DFT results

A nearest-neighbor Hᵢ–F_{O} pair in zircon (ZrSiO₄) (charge -1, spin 1/2, about C1 symmetry, nucleus: Si with 1 H at 1.46 Å, 3 O at 1.65 to 1.68 Å and 1 F at 1.96 Å, 3.63 Å from the atom with the most spin) was studied in r2SCAN on HSE06 geometries, where its net spin on the atom (in its Voronoi cell) equals 0.011 electrons.

Within PBEsol on HSE06 geometries, a nearest-neighbor Liᵢ–Mg_{Si} pair in quartz (silica) [P3₂21] (charge +1, spin 1, about C2 symmetry, nucleus: Si with 4 O at 1.60 to 1.63 Å, 3.69 Å from the atom with the most spin, mean of 2 alike) (remark: the ground state is unsure) is found to have a net spin on the atom (in its Voronoi cell) of 0.000 electrons.